DFT results

pristine Mo(110) compared to a-SiO₂ with a surface OH density of 4.1 per nm², initial uptake of Hf(NO3)4 with no inhibitor, precursor pressure of 10 Pa by transition-state theory on r²SCAN+rVV10 (no better than guessing on published processes) (remark: this method missed its lab check on sticking probabilities; first steps on ideal surfaces, not a film's selectivity; one patch of a glass that a learned potential made; the limits are for a further step that takes 1 s or no time; the slab has a lower form; this approach missed its lab check on selectivity; uptake on Mo(110) may be too high) -> minimum log10 ratio of the uptake rate on Mo(110) to that on SiO₂ at 150 °C 0.0, upper limit of log10 of the uptake rate on Mo(110) over that on SiO₂ at 150 °C 1.8